DFT results

optB88-vdW//rev-vdW-DF2 predicts that the reaction N2H4* → NH2NH* + H* on Mo(110) precovered with 3.6 Br per nm² (1.12 nm² cell) (remark: the same calculation in rev-vdW-DF2 missed its lab check on clean surfaces' barriers) has an activation barrier relative to the adsorbed reactant of 0.67 eV, an activation energy of the reverse reaction from the separately adsorbed products of 1.66 eV and a TS energy shift, covered minus clean surface, gas-referenced of 0.01 eV.

RPBE//r2SCAN+rVV10 gives the etch step SF4(g) → 3 F (each on 1 Si) + SF (on 1 N), with the surface's Si-N parted (SF4 breaking its S-F bond) on β-Si3N4(0001) (clean surface) (computational cell spanning 1.50 nm² in the surface plane) (remark: not checked against measurements; the surface is metastable, as it has a lower form) a product energy relative to the separated reactants of -6.70 eV.

r2SCAN with HSE06 band edges predicts that interstitial Fe in Si2ON2 in Cmc21 (remark: a lower state may be missing; an unsure finite-size correction; such peaks were too low in GaN) has a luminescence peak if a centre of charge +2 captures an electron radiatively of 3.30 eV.

unimolecular rate theory on ωB97M-V//PBE0-D3(BJ) gives gaseous Ru(C6H6)(chd) (10 Pa in 100 Pa of N2, chd: 1,3-cyclohexadiene) (remark: this method missed its lab check on main-group rates; faster routes may be missing; unsure, as CCSD(T) disagrees) a log10 of the upper-bound overall first-order rate of one-step unimolecular decomposition in s⁻¹ at 100 °C of -22.8, a log10 of the upper-bound overall first-order rate of one-step unimolecular decomposition in s⁻¹ at 200 °C of -14.0, a log10 of the upper-bound overall first-order rate of one-step unimolecular decomposition in s⁻¹ at 300 °C of -8.3, a log10 of the upper-bound overall first-order rate of one-step unimolecular decomposition in s⁻¹ at 400 °C of -4.3 and a T(k_tot,upper = 0.01 s⁻¹) for one-step unimolecular decomposition of 475 °C.

r2SCAN + T-matrix and Boltzmann transport predicts that C on Al's site in wurtzite AlN in P63mc (charge +1, no free-carrier scattering, 1e20 defects/cm³, averaged over directions) (remark: this method missed its lab check on dopants that give free carriers; the defect's scattering is probably a little low) has a lattice thermal conductivity κL at room temperature including only the force-constant perturbation of the defect of 249 W/(m·K).

r2SCAN+rVV10//rev-vdW-DF2 gives cleavage of fluorine from surface-bound SiF2I, with SiFI and F both staying adsorbed, on CoSi2(111) terminated by silicon (remark: not checked against measurements) a reaction energy at infinite separation of the adsorbed species of 0.31 eV.

RPBE//r2SCAN+rVV10 predicts that the etch reaction ZnF2(s) + 2 HBr(g) → ZnBr2(g) + 2 HF(g) of ZnF2 bulk phase in P42/mnm (remark: only r2SCAN+rVV10 has a lab check's verdict) has a ΔE_rxn per atom removed (overall reaction) of -0.28 eV.

r2SCAN gives a suspended 0.57 nm diameter [100]-oriented nanowire of cubic Au in Fm-3m, cubic (6 atoms in one repeat length) (remark: partly reconstructed from the ideal cut) a mean change in bond length after relaxation, relative to the as-cut structure of 0.2 % and a maximum internuclear distance across the wire of 3.5 Å.